Calculated properties

| Formula | Case | Method | Remark | Result |
|---|---|---|---|---|
| a free-standing (100) film of 6 cation layers cut from antipolar orthorhombic (Pbca) ZrO2 | indexed on a 10.1 × 5.3 × 5.1 Å cell, with 3 H2O taken up on each face per 27 Å² cell | HSE06 on r2SCAN+rVV10 geometries | the same calculation in r2SCAN+rVV10 missed its lab check; the bare film is only metastable | energy change from the bare film (per H2O taken up, negative if favorable) -1.152 eV |
| unsupported (010) nanosheet comprising 6 cationic layers of antipolar Pbca-Hf$_{0.5}$Zr$_{0.5}$O$_2$ | indexed on a 10.0 × 5.2 × 5.1 Å cell, Hf and Zr in alternate planes, with 2 × (O replaced by NH) on each face per 51 Å² cell | LDA on r2SCAN+rVV10 geometries | not checked against measurements; the bare film is only metastable | energy change from the bare film (per O replaced by NH, taking up NH3 and giving off H2O, negative if favorable) 0.730 eV |